Task: estimate the r2SCAN+rVV10 result for dichlorobis(cyclopentadienyl)hafnium adsorbed on bare Pt(111) (1.07 nm² cell) (remark: a lower, reacted state exists; its electronic state is in doubt).
Answer: shortest distance from the molecule's Hf to the surface's Pt 2.83 Å, shortest distance from the molecule's Cl to the surface's Pt 2.36 Å, elongation of the molecule's most stretched Hf-Cl bond on adsorption 12 % and net Bader charge of the adsorbed molecule 0.27 e